GGA-PBE run on cubic silver oxide in No. 224 finished: heat of formation = -0.12 eV/atom; vs experiment: formation enthalpy = -31 kJ/mol (cubic, 298 K)
PET-MAD-S 1.6 (machine-learned potential) run on Ag₂CuSn in No. 31, (001)-plane biaxial strain: -1.2% finished: V/N = 17.1 Å^3/atom